AlIrRuMo5 (space group Pmm2, No. 25), neutral vacant Mo site (Va_{Mo}) (site 1 of 3), 32-atom cell, from the pure elements by r2SCAN -> E_f 2.92 eV
Ag8In2Sn (space group P-1), neutral Sn-on-In antisite, 33-atom cell, from the pure elements by r2SCAN -> E_f 0.38 eV
Nb3V4Sn2 (space group P-3m1), neutral V vacancy (next to 1 V), 36-atom cell, from the pure elements by r2SCAN (remark: doubtful: the cells may be in different spin or electronic states, so their differences needn't come from the stated change) -> E_f -0.51 eV
LaSrO (space group P-1, No. 2), neutral vacant La site (Va_{La}) (site 2 of 2), 36-atom cell, from the pure elements by r2SCAN -> E_f 2.60 eV
Pt5YMg4 (space group P4/mmm, No. 123), neutral vacant Pt site (Va_{Pt}) (site 1 of 3), 40-atom cell, from the pure elements by vdW-DF2 (remark: doubtful: it includes the strain energy of another functional's geometry) -> E_f 1.66 eV
Al2ZnPtY (space group I4mm, No. 107), neutral Al on the Pt site (Al_{Pt}), 25-atom cell, from the pure elements by r2SCAN -> E_f 1.88 eV
Zr2HfC2N (space group P3m1, No. 156), neutral O in an interstitial position (O_{i}), 24-atom cell, from the pure elements by PBEsol -> E_f 0.04 eV
MnBaS2O8 (space group R-3, No. 148), neutral vacant O site (Va_{O}) (4-fold site), 36-atom cell, from the pure elements by r2SCAN -> E_f 3.14 eV
SnCdPb2S4 (space group Pmm2, No. 25), neutral Sn on the Pb site (Sn_{Pb}) (site 2 of 2), 32-atom cell, from the pure elements by HSE06 -> E_f 0.47 eV
V4Cr2Mn3 (space group P-3m1), neutral V-on-Cr antisite, 36-atom cell, from the pure elements by MACE-MPA-0 (machine-learned potential) -> E_f -0.01 eV
TiCoAl (space group I4mm), neutral Co vacancy, 27-atom cell, from the pure elements by BLYP (remark: doubtful: it includes the strain energy of another functional's geometry) -> E_f 0.96 eV
Al4N3P (space group P3m1), neutral P-on-Al antisite (site 4 of 4), 32-atom cell, from the pure elements by optB88-vdW (remark: doubtful: it includes the strain energy of another functional's geometry) -> E_f 0.83 eV